DFT results

Within r²SCAN+U, LaCu2O4 in Pmmm is found to have a formation enthalpy of -1.83 eV per atom.
Ag2CuO4 in P2_1/c, No. 14 was studied in r²SCAN+U, where its formation enthalpy equals -0.33 eV per atom.
Within r2SCAN meta-GGA, IrSi3As3 in Cmc2_1, No. 36 is found to have a formation enthalpy of -0.32 eV per atom.
Ti10O13N3 in Cm, No. 8 was studied in r2SCAN meta-GGA, where its formation enthalpy equals -2.94 eV per atom.
Within DFT (PBEsol), CaCeNb2O8 in C2, No. 5 is found to have a formation enthalpy of -3.05 eV per atom.
GeTaS3 in Pnma was studied in r2SCAN meta-GGA, where its formation enthalpy equals -0.79 eV per atom.
Within r2SCAN meta-GGA, ordered Ba0.5Sr0.5TiO3 in P4/mmm, No. 123 is found to have a formation enthalpy of -3.43 eV per atom.
KNiF5 in P2_1, No. 4 was studied in r2SCAN meta-GGA, where its formation enthalpy equals -2.20 eV per atom.
Within r²SCAN+rVV10, Be2GeSe4 in I-4, No. 82 is found to have a formation enthalpy of -0.63 eV per atom.
Within r2SCAN meta-GGA, HfO2 in Pa-3 is found to have a formation enthalpy of -3.65 eV per atom. When HfO2 (phase not stated) is measured, the formation enthalpy is -271.5 kcal/mol (298 K).
Within r2SCAN meta-GGA, FeNi in I4_1/amd, No. 141 is found to have a formation enthalpy of -0.06 eV per atom.
Na2MgTe2 in Ibam, No. 72 was studied in r²SCAN+rVV10, where its formation enthalpy equals -1.07 eV per atom.